Simulation summary

When the gas-phase reaction SnHMe3 → SnHMe2 + Me is calculated with PBE0-D3(BJ), the reactant Sn-C distance to the leaving group is 2.146 Å, the summed Wiberg-Mayer bond order to the departing ligand is 0.89, the relaxed force constant of the bond that breaks is 214 N/m, the Bader charge of the leaving ligand in the reactant is -0.39 e and the ΔE_elec for dissociation into unrelaxed fragments is 331 kJ mol⁻¹.
We ran PBE0-D3(BJ) on the gas-phase reaction Sn(CF3)Cl3 → SnCl3 + CF3 and found that its reactant Sn-C distance to the leaving group is 2.210 Å, its summed Wiberg-Mayer bond order to the departing ligand is 0.72, its relaxed force constant of the bond that breaks is 185 N/m, its Bader charge of the leaving ligand in the reactant is -0.35 e and its ΔE_elec for dissociation into unrelaxed fragments is 237 kJ mol⁻¹.